Formula, Space group, System, Functional, Remark, Result
the reaction cyclo[CH(O)CHCHCHCHCH]* → CHCHCHCHCHCHO* on Rh(111), -, -, rev-vdW-DF2, not checked against measurements, ΔE_rxn (species adsorbed separately) -0.06 eV
α-cristobalite SiO2(101) surface with 4.9 single silanol groups per nm², -, "Mo atom (in Cl2MoO; bonded to O and 2 Cl, and to 2 O of the surface) of the adsorbed product of the step O-MoOCl3* + H → O-MoOCl2* + HCl (earlier: MoOCl4 binds at O-H and loses Cl as HCl), θ = 0.61 nm⁻²", r2SCAN on r2SCAN+rVV10 geometries, the product may have lower forms, "net Bader charge of the molybdenum atom in the ground state 2.31 e; QTAIM charge of Mo in the presence of the core hole, including the hole's charge 2.10 e; local spin moment ms(Mo) in the ground state 0.83 Bohr magnetons; μ_spin(Mo) with the core hole 0.69 Bohr magnetons; number of electrons gained by the adsorbate on core-hole formation from Bader analysis, which overestimates the charge transfer 0.37"
an extra Ba atom in hydrogenated amorphous silicon carbonitride (SiCN:H) with 39% H, -, "charge +2, Fermi level at mid-gap, mean over cells' lowest sites", r2SCAN, not checked against measurements; the glass is a bond-switching model; the glass settled further in some cells, formation energy with μ_Ba = E(bulk Ba) -0.30 eV; dissolution energy with respect to a free Ba atom -2.31 eV
an isolated pair of neutral Mo and Hf atoms, -, "lowest electronic state found, spin-unrestricted", scalar-relativistic r2SCAN, -, expectation value of S² at a separation of 0.35 Å 2.01; expectation value of S² at a separation of 0.4 Å 2.02; expectation value of S² at a separation of 0.45 Å 0.00; expectation value of S² at a separation of 0.5 Å 0.00; expectation value of S² at a separation of 0.6 Å 0.00; expectation value of S² at a separation of 0.7 Å 0.00
"F⁻ formation from gaseous GeFI by electron-induced ion-pair dissociation, leaving GeI⁺", -, -, B2GP-PLYP-D3(BJ)//ωB97X-D3(BJ), not checked against measurements, thermochemical reaction threshold ΔE(0 K) 9.03 eV
CuAu-ordered Ga0.5Al0.5As, No. 115, "carbon at an interstitial site (C_i), ordered alloy", HSE06, a lower state may be missing; this method missed its lab check, highest thermodynamically stable charge state 1 e; q_min (lowest stable charge state) -2 e
gaseous Zr(NEt2)2, -, name: bis(diethylamido)zirconium, binary-encounter-Bethe (BEB) theory on Hartree-Fock orbitals with an ωB97M-V threshold, not checked against measurements; its ionization threshold is unsure; Hartree-Fock's electronic state may differ from DFT's; a ground state's spin is unsure; spin-contaminated, "σ_ion (total, electron impact, 8 eV) 1.24 Å²; σ_ion (total, electron impact, 10 eV) 2.40 Å²; σ_ion (total, electron impact, 12 eV) 3.73 Å²; σ_ion (total, electron impact, 15 eV) 6.40 Å²; σ_ion (total, electron impact, 20 eV) 12.7 Å²; σ_ion (total, electron impact, 30 eV) 22.0 Å²"
clean (110) facet of W, -, "reaction [C5H14NSi]* + Ta(NMe2)5 → NMe2* + [C5H14NSi]Ta(NMe2)4* (Ta(NMe2)5 = pentakis(dimethylamido)tantalum) at a full inhibitor layer of (dimethylamino)trimethylsilane (bound by SiMe3(NMe2) → SiC5H14N* + ½ H2; 2.0 per nm²), at a gas pressure of 10 Pa, in a 1.48 nm² simulation cell", transition-state theory on optB88-vdW//r2SCAN+rVV10, "not checked against measurements; from a constrained structure, not a true saddle; with estimated vibrations", "log10 k_fwd (k_fwd in s⁻¹, adsorbed reactant) at 250 °C -33.0"
β-Ga2O3(010) slab with a fluorinated surface holding 11.6 F per nm², -, "reaction GaH* + F* + SiH4(g) → GaH2* + SiH3F(g) at a top Ga atom (originally bonded to 3 F and 2 O), A = 1.37 nm² per surface cell", HSE06-D3(BJ)//r2SCAN+rVV10, "not checked against measurements; a state may be metastable; the surface is metastable, as it has a lower form", ΔE_uptake of the ligand 0.34 eV
gas-phase reaction AlH2(NHMe) → AlH + MeNH2, -, -, PBE0-D3(BJ), -, transition-state imaginary wavenumber (magnitude) 1429 1/cm; Al-H distance of the breaking bond at the TS 1.703 Å; Al-N distance of the breaking bond at the TS 1.896 Å; N···H separation in the TS structure for the nascent bond 1.465 Å
non-crystalline In–Ga–Zn oxide with [In]:[Ga]:[Zn] = 2:1:2, -, "O atom (bonded to 1 In and 2 Ga; to 2 In and 2 Ga without the defect; 2.79 Å from the defect) at an O vacancy holding two H (charge 0; as two H on metals; the missing O was bonded to 1 In, 1 Ga and 2 Zn; nearest metals Zn at 2.0 Å, Zn at 2.0 Å, Ga at 2.5 Å, In at 2.8 Å and Zn at 3.1 Å)", LAK on r2SCAN geometries, such values missed their lab check; a learned potential made the glass; includes a lasting rearrangement of the glass, C_Q(¹⁷O) 4.64 MHz
dissociative electron capture by gaseous TeHI to give TeI + H⁻, -, -, B2GP-PLYP-D3(BJ)//ωB97X-D3(BJ), not checked against measurements, thermochemical reaction threshold ΔE(0 K) 1.91 eV
decomposition of surface-bound CH3O to surface-bound CH3 and oxygen adatom on Cu(111), -, -, optB88-vdW//rev-vdW-DF2, not checked against measurements, ΔE_rxn (species adsorbed separately) 0.66 eV
gas-phase dissociative electron attachment e⁻ + acac → CH3C(O)CHCO + CH3⁻, -, parent molecule: the neutral radical of the acetylacetonato ligand, ωB97M-V//ωB97X-D3(BJ), not checked against measurements, thermochemical reaction threshold ΔE(0 K) 1.17 eV
amorphous InGaZnO4 quenched at 270 K/ps, -, "O atom (bonded to 1 In, 1 Ga and 2 Zn; 3.96 Å from the defect) at interstitial H (charge +1; as a hydroxyl; nearest metals Ga at 2.3 Å, In at 2.5 Å, Ga at 2.5 Å, Zn at 2.6 Å and Ga at 2.7 Å)", r2SCAN, such values missed their lab check; a learned potential made the glass, C_Q(¹⁷O) 1.50 MHz; asymmetry ηQ of the quadrupole coupling tensor 0.51
non-crystalline In–Ga–Zn oxide with [In]:[Ga]:[Zn] = 1:3:2, -, "O atom (of a hydroxyl; neighbours Ga at 2.05 Å (which has 5 O), In at 2.28 Å (5 O), In at 2.34 Å (6 O); H at 0.991 Å; 0.99 Å from the defect) at interstitial H (charge +1; as a hydroxyl; nearest metals Ga at 2.4 Å, Zn at 2.6 Å, In at 2.6 Å, Ga at 2.7 Å and Zn at 2.9 Å)", LAK ΔSCF on r2SCAN geometries, "a learned potential made the glass; without the cell's charged background, about 0.2 eV higher per unit of positive charge", ΔEB(O 1s) with respect to the pristine-film O average 1.49 eV
"OH/NH-covered β-Si3N4(0001), with 6.0 OH nm⁻² and 6.0 NH nm⁻²", -, "reaction AcOH → OAc* + H* (by O-H scission, opening one of the surface's Si-N bonds; AcOH = acetic acid), at a gas pressure of 10 Pa, in a 1.50 nm² simulation cell", transition-state theory on HSE06-D3(BJ)//r2SCAN+rVV10, "r2SCAN+rVV10 missed its lab check on sticking probabilities; a higher saddle may lie on the way; a lower path may exist; the product can fall back, so it assumes a further step that takes 1 s; the slab has a lower form; with estimated vibrations", "log10 of the net rate per site in s⁻¹ at 150 °C, for this reaction in the absence of competing ones -23.2; log10 of the net rate per site in s⁻¹ at 250 °C, for this reaction in the absence of competing ones -21.5; log10 of the net rate per site in s⁻¹ at 350 °C, for this reaction in the absence of competing ones -20.3; log10 of the net rate per site in s⁻¹ at 450 °C, for this reaction in the absence of competing ones -19.4"
free-standing (01-12)-cut membrane of corundum-structured Al2O3 (R-3c) comprising 6 cationic layers, -, "orientation given in the axes of a 4.8 × 4.8 × 13.0 Å cell, both faces clean", one-shot HSE06 on r2SCAN+rVV10 orbitals and geometries, not checked against measurements; the k-mesh can miss a band edge, E_vac − E_VBM averaged over both surfaces 7.45 eV; mean electron affinity of the two faces 1.67 eV; calculated band gap (counting any surface states) 5.8 eV
diamond cubic elemental silicon, No. 227, "complex of carbon at an interstitial site and a substitutional carbon atom (C_i–C_Si), charge -1, spin 1/2, about C2v symmetry, nucleus: Si with 1 C at 1.85 Å and 3 Si at 2.34 to 2.43 Å, 2.77 Å from the atom with the most spin, mean of 2 alike", HSE06, the isotropic part lacks core polarization, ²⁹Si isotropic hyperfine coupling constant -124 MHz; ²⁹Si anisotropic hyperfine parameter b (with A∥ = a + 2b) -5.64 MHz
Mn replacing Ti at the 180° (100) DW in tetragonal-phase PbTiO3, -, "epitaxially strained to SrTiO3 (a and b fixed), charge state q = 0, defect at fractional coordinates (0.5, 0.5, 0.5) of the non-polar parent cell, one defect per 65 Å² of wall, planar wall motion", HSE06 on r2SCAN+rVV10 geometries, not checked against measurements; may not be converged with the cell's length, "Eb (wall step through the defect, easier direction) 0.460 eV; Ea for the wall step through the defect, harder direction 0.460 eV; largest overall uphill energy for the domain wall to get past the defect, easier of the two directions 0.519 eV; overall activation energy for the domain wall to cross the defect, harder direction 0.520 eV; domain-wall propagation barrier in the absence of the defect, at equal wall area 0.402 eV"
tetragonal La2H5, No. 141, crystal structure from r2SCAN, HSE06 + Boltzmann transport with a constant mean free path, not checked against measurements, "transverse Lorentz-force magnetoresistance Δρ/ρ (mean over three axes, B × MFP = 100 T nm) 0.99 %; transverse Lorentz-force magnetoresistance Δρ/ρ (mean over three axes, B × MFP = 1000 T nm) 32 %; orbital contribution to the longitudinal magnetoresistance at Bλ = 100 T nm, averaged over x, y and z 0.23 %; orbital contribution to the longitudinal magnetoresistance at Bλ = 1000 T nm, averaged over x, y and z 6.2 %"
cubic BAs, F-43m, "Ge on B's site, charge +1, no free-carrier scattering, 1e20 defects/cm³", r2SCAN + T-matrix and Boltzmann transport, this method missed its lab check on dopants that give free carriers, lattice contribution to the thermal conductivity at 200 K 255 W/(m K); lattice contribution to the thermal conductivity at 400 K 163 W/(m K); lattice contribution to the thermal conductivity at 600 K 125 W/(m K)
zinc-blende indium(III) phosphide, No. 216, "indium-site yttrium (Y_In), charge-neutral", r2SCAN + T-matrix and Boltzmann transport, this method missed its lab check, "defect concentration giving ΔκL/κL,0 = −10% at 300 K 3.1e+18 per cm³; defect concentration giving ΔκL/κL,0 = −50% at 300 K 6e+19 per cm³"
non-crystalline In–Ga–Zn oxide with [In]:[Ga]:[Zn] = 2:1:1, -, "Zn atom (bonded to 4 O; 3.91 Å from the defect) at an O vacancy holding two H (charge +2; as one H on metal and a hydroxyl; the missing O was bonded to 2 In and 2 Zn; nearest metals Zn at 1.9 Å, In at 2.2 Å, In at 2.2 Å, Zn at 2.6 Å and Zn at 3.5 Å)", r2SCAN, "such values missed their lab check; a learned potential made the glass; the sign means little, as η is near 1", ⁶⁷Zn C_Q -16.7 MHz; asymmetry ηQ of the quadrupole coupling tensor 0.97